{"formula": "Be-doped Si3Ge (P-4m2, 6.25% of Ge sites substituted, 7.5×10²⁰ cm⁻³)", "case": "chemically ordered alloy, periodic neutral impurities, r2SCAN lattice of the undoped host, spin-orbit coupling neglected", "xc": "HSE06 on r²SCAN geometries", "remark": "not checked against measurements", "number of free holes per dopant atom": 2, "theoretical host Eg without dopants [eV]": 0.908}
{"formula": "InSb (F-43m) with Be on 1.56% of the In sites (2.3×10²⁰ cm⁻³)", "case": "periodic array of neutral dopants, at the undoped r2SCAN+rVV10 lattice, no spin-orbit coupling", "xc": "LAK on r²SCAN geometries", "remark": "not checked against measurements", "number of free holes per dopant atom": 1}
{"formula": "SiGe (F-43m) with 6.25% of the Si atoms replaced by V (1.5×10²¹ cm⁻³)", "case": "chemically ordered alloy, periodic neutral impurities, r2SCAN lattice of the undoped host, spin-orbit coupling neglected", "xc": "TASK on r²SCAN geometries", "remark": "not checked against measurements; one dopant per cell can't show mixed charge states", "number of free holes per dopant atom": 1}